First-principles data

r²SCAN gives La₆SbBiAs₄ (C2, #5) (remark: doubtful: it includes the strain energy of another functional's geometry) an enthalpy of mixing ΔH_mix from the C2/m end members La₆SbBi₅ and La₆SbAs₅ of 18.32 meV per atom.